compound; symmetry; system; functional; result
In4NAs3; P3m1; at 4.5 GPa; r2SCAN meta-GGA; frequency of the lowest Γ-point optical mode (negative values denote imaginary frequencies) 28.02 cm^-1
Be3 S2 Se4 Zn3; #8; -; r2SCAN meta-GGA; "frequency of the lowest Γ-point optical mode (negative values denote imaginary frequencies) 60.40 cm^-1; mean high-frequency relative permittivity 5.723; mean long-wavelength refractive index 2.392"
Cl6 Rb1 Re1; #148; (10-10)-plane biaxial strain: +1%, cell clamped out of plane; DFT (PBEsol); frequency of the lowest Γ-point optical mode (negative values denote imaginary frequencies) 36.29 cm^-1
Co2PdPt5; I4/mmm; +2.4% uniaxial strain along [001]; HSE06 hybrid DFT; frequency of the lowest Γ-point optical mode (negative values denote imaginary frequencies) 64.74 cm^-1
Cu2 Pt1 Ti1; #65; -; PET-OMat-S (machine-learned potential); frequency of the lowest Γ-point optical mode (negative values denote imaginary frequencies) 84.89 cm^-1
Co1 Cu1 Ti1 W1; #47; -; DFT (PBEsol); frequency of the lowest Γ-point optical mode (negative values denote imaginary frequencies) 133.5 cm^-1
Al4 Pt2 Ru1; #166; uniaxial [0001] strain of -1%; PET-OMAD-S (machine-learned potential); frequency of the lowest Γ-point optical mode (negative values denote imaginary frequencies) 96.58 cm^-1
Al1 Ba1 F1 Si1; #129; -; DFT (PBEsol); frequency of the lowest Γ-point optical mode (negative values denote imaginary frequencies) 82.11 cm^-1